Simulation summary

With r2SCAN+rVV10, we obtain for P [I4/mcm, #140] an enthalpy of formation of 0.42 eV per atom. As measured, P (red) has a formation enthalpy of -18.4 kJ/mol, or -0.191 eV/atom (298 K).